Computed values

HSE06 run on rhombohedral LaAlO3 (R-3c), Ca on La's site next to Sr on La's site finished: total spin moment for q = -2 = 0 μB